DFT results

| crystal | system | functional | remark | Xe 3d5/2 chemical shift referenced to the xenon atom bonded to 2 F in the free XeF2 molecule [eV] |
|---|---|---|---|---|
| clean anatase TiO2(101) surface | Xe atom (no bond to the surface) of reacted XeF2 (split into Xe (with no bond to the surface) and 2 × F (on Ti)), at a coverage of 0.86/nm² | HSE06 ΔSCF on r²SCAN+rVV10 geometries | not checked against measurements; other products may be lower | -5.06 |